First-principles data

PBEsol on rescaled r²SCAN geometries gives an unsupported (001) film with a thickness of 1.07 nm, made of orthorhombic TiSi<sub>2</sub> (space group Fddd) (axes a, b, c in increasing length, film of 5 atomic layers with an ordered F adsorbate layer of 5.1 atoms per nm² on top, conduction along [1-10] at 300 K) (remark: not checked against measurements; for the clean film: functionals differ widely on its moments) a ratio to the clean film's ballistic conductance (along the same crystal direction) of 0.911.